Crystal & Case & Method & Remark & Result \\
\hline
a-InGaZnO4 at a low density of 5.24 g/cm³ & Ga atom (bonded to 4 O; 3.37 Å from the defect) at an O vacancy holding one H (charge -1; as H on metal; the missing O was bonded to 2 In and 2 Zn; nearest metals Zn at 2.1 Å, In at 2.2 Å, In at 2.3 Å, Zn at 2.3 Å and Ga at 3.4 Å) & LAK on r2SCAN geometries & such values missed their lab check; a learned potential made the glass; it may ionize in a larger cell; metals trap two of the electrons, and in HSE06 such forms are almost never as stable as charge +1 & ⁷¹Ga quadrupolar coupling constant C_Q 17.1 MHz \\
amorphous InGaZnO_x (In/Ga/Zn molar ratio 5/1/3) & Ga atom (bonded to 4 O at 1.82 to 1.89 Å), defect-free, quenched sample 4 & LAK on r2SCAN geometries & such values missed their lab check; a learned potential made the glass & ⁷¹Ga quadrupolar coupling constant C_Q -16.2 MHz \\
amorphous InGaZnO_x (In/Ga/Zn molar ratio 1/3/2) & Ga atom (bonded to 5 O; 3.86 Å from the defect) at an O vacancy (charge +2; the missing O was bonded to 1 In, 1 Ga and 1 Zn; nearest metals Zn at 2.4 Å, In at 2.5 Å, Ga at 2.8 Å, Zn at 3.1 Å and Zn at 3.3 Å) & r2SCAN & such values missed their lab check; a learned potential made the glass & ⁷¹Ga quadrupolar coupling constant C_Q 30.1 MHz; EFG tensor asymmetry 0.64 \\
amorphous InGaZnO_x (In/Ga/Zn molar ratio 1/4/1) & Ga atom (with a share of the trapped electrons; neighbours O at 1.89, 1.97 and 1.99 Å; nearest metal Zn at 2.37 Å; 2.51 Å from the defect) at interstitial H (charge -1; as a hydroxyl; nearest metals Ga at 2.4 Å, Ga at 2.4 Å, Ga at 2.4 Å, Ga at 2.5 Å and Ga at 2.8 Å) & LAK on r2SCAN geometries & such values missed their lab check; a learned potential made the glass; it may ionize in a larger cell; metals trap two of the electrons, and in HSE06 such forms are almost never as stable as charge +1 & ⁷¹Ga quadrupolar coupling constant C_Q -29.9 MHz; EFG tensor asymmetry 0.17 \\